DFT results

- PdCd2 [P-3m1]: PBEsol elastic constant C13 70.48 GPa, elastic constant C33 147.4 GPa, elastic constant C44 17.28 GPa, Poisson's ratio (Hill average) 0.399, longitudinal speed of sound in a polycrystal 3.369 km/s, transverse speed of sound in a polycrystal 1.379 km/s
- LiSn2Cl5 [P1]: PBEsol formation energy -1.23 eV per atom
- CaMgAgAuZn [C222_1]: PBEsol (remark: without LO-TO splitting) highest zone-center phonon frequency 255 cm⁻¹
- Zr2CuAl [I4/mmm]: PBEsol elastic Debye temperature 318.2 K